r²SCAN run on tetragonal Ta2WRh (P4/mmm) finished: electronic density of states at the Fermi level N(EF) = 0.67 per eV per atom
r²SCAN run on hexagonal V5Si3N (P63/mcm) finished: electronic density of states at the Fermi level N(EF) = 0.65 per eV per atom
r²SCAN run on tetragonal Ta2Cu (I4/mmm) finished: electronic density of states at the Fermi level N(EF) = 0.72 per eV per atom
r²SCAN run on C14 Ti2Ni3Si finished: electronic density of states at the Fermi level N(EF) = 0.86 per eV per atom